Simulation summary

Task: estimate the HSE06 result for the lanthanum-carbon pair (La_Hf–C_O) in monoclinic hafnium oxide (P2₁/c) (on the O site with 4 Hf neighbours at a mean 2.20 Å, net spin 1 μB at charge -2 and 0 μB at charge -3, in a metastable form at charge -3) (remark: the pair isn't bound at some charges; the host also self-traps holes; such barriers missed their lab check, and real ones can be far lower).
Answer: classical hole capture barrier at charge -3 from the configuration coordinate diagram 2.49 eV and non-radiative hole-capture barrier by Marcus theory, starting from charge state -3 2.40 eV

Task: estimate the ωB97M-V//ωB97X-D3(BJ) result for the reactant complex of the gas-phase abstraction Al(CH3CH(CH3)O)(CH3)2 + H → Al(CH3CH(CH3)O)(CH2)(CH3) + H2 (doublet) (remark: not checked against measurements).
Answer: relative enthalpy at 298 K (vs. separated reactants) -28.5 kJ mol⁻¹

Task: estimate the HSE06 on r2SCAN geometries result for an O atom (bonded to 3 Ga; 3.14 Å from the defect) at an O vacancy holding one H (charge -1; as H on metal; the missing O was bonded to 3 Ga; nearest metals Ga at 1.5 Å, Ga at 1.8 Å, Ga at 2.2 Å, Ga at 3.3 Å and Ga at 3.4 Å) in Ga₂O₃ in the amorphous state (remark: such values missed their lab check; a learned potential made the glass; metals trap two of the electrons).
Answer: ¹⁷O QCC (C_Q) 5.10 MHz

Task: estimate the r2SCAN-D4//ωB97X-D3(BJ) result for the gas-phase ion-pair formation e⁻ + TaCl3(OiPr)2 → TaCl2(OiPr)2⁺ + Cl⁻ + e⁻ (remark: not checked against measurements).
Answer: thermodynamic threshold energy at 0 K 6.12 eV

Task: estimate the r2SCAN+rVV10 result for Nd-doped polar orthorhombic ZrO₂ (Pca2₁) with Nd on 6.25% of cation sites and charge-compensating vacancies on 1.56% of O sites (clamped to the polar phase's (001) plane at -2% biaxial strain, in its own lowest orientation, one quasi-random Zr30Nd2O63 cell) (remark: not checked against measurements).
Answer: energy referenced to the polar Pca21 film -23.0 meV per formula unit

Q: What does r2SCAN+rVV10 give for an N atom (in C2H6N; bonded to 2 C, and to Si of the surface) of the adsorbed product of the step SiMe3(NMe2) → SiMe3* + NMe2* on siloxane-bridged α-quartz SiO₂(0001), bare (coverage 0.70 per nm²) (remark: the product may have lower forms)?
A: The N-C bond distance is 1.46 angstrom, the distance from adsorbate N to the bonded surface Si atom is 1.72 angstrom and the z coordinate relative to the highest non-hydrogen atom of the slab without adsorbate is 1.4 angstrom.

Q: What does PBEsol on r2SCAN geometries give for Y substituted at the Ni position in non-crystalline Ni₅₅W₄₅ (mean over sites) (remark: not checked against measurements; a learned potential made the glass)?
A: The E_sub (vs. bulk Y and bulk Ni) is 1.87 eV.

Q: What does rev-vdW-DF2 give for AlClI₂ on Al-terminated Ni₂Al₃(101̄1) (remark: this method missed its lab check on binding energies)?
A: The Gibbs free energy change on adsorption (harmonic) at 200 °C and 10 Pa is -1.51 eV, the Gibbs free energy change on adsorption (harmonic) at 300 °C and 10 Pa is -1.24 eV and the Gibbs free energy change on adsorption (harmonic) at 400 °C and 10 Pa is -0.98 eV.

Q: What does r2SCAN+rVV10 give for an O vacancy plus Cl close to the interface between amorphous HfO₂ and a WSe₂ monolayer (2.0 Å into the amorphous HfO2 from interface 1) (remark: one site in one model; shallow levels aren't counted)?
A: The equilibrium defect charge for any Fermi-level position within the band gap of monolayer WSe₂ is 1 e.

Q: What does DD-r2SCAN give for O on As's site next to a vacancy of Ga in zinc-blende GaAs (F-43m) (net spin 1 μB at charge -1 and 0 μB at charge -2) (remark: such barriers missed their lab check, and real ones can be far lower)?
A: The Eb,n (classical, CC diagram, q = -1 before capture) is 0.28 eV, the Marcus barrier for conduction-band electron capture by the -1 charge state is 0.60 eV and the non-radiative hole-capture barrier by Marcus theory, starting from charge state -2 is 0.16 eV.

Task: estimate the r2SCAN ΔSCF on r2SCAN+rVV10 geometries result for a surface Ga atom (bonded to H and 3 N; 0.2 Å above the adsorbate-free surface's top heavy atom) beside reacted SiH4 (split into SiH3 (on N) and H (on Ga)) on clean GaN(101̄0) slab (coverage 1.01 per nm²) (remark: its lab check passed, but had no case like this; other products may be lower).
Answer: EB(Ga 2p3/2) − EB(substrate Ga 2p3/2) 0.46 eV, initial-state contribution to the Ga 2p3/2 core-level shift relative to the substrate peak 0.28 eV and relaxation contribution to the Ga 2p3/2 chemical shift with respect to the substrate peak 0.18 eV

Q: What does optB88-vdW//rev-vdW-DF2 give for the AlH₂(CH₃)* → AlH(CH₃)* + H* step on a η2-CuAl(001) slab with Al/Cu termination, Miller indices referred to axes b < c < a (remark: this method puts whole depositions too far uphill)?
A: The reaction energy with each species adsorbed separately is 0.12 eV.